Al3Sb2Bi (space group I-4m2)
functional: DFT (PBE)
remark: doubtful
⟨ε_∞⟩: 16.21

AlN (space group F-43m)
functional: PBE+D3
⟨ε_∞⟩: 4.606
zero-frequency electronic refractive index (directional average): 2.146
Δn (n_e − n_o): 0.000
measured: electronic permittivity = 4.2 (zinc blende); AlN (P63mc): refractive index = 2.15 (at 413.3 nm)